Computed values

CeAs5 (space group P2_1/m, monoclinic) (at p = 4.5 GPa) was studied in PBEsol, where its longest Ce bond length in the first coordination shell equals 3.179 angstrom and its dilatation ΔV/V equals -6.222 %.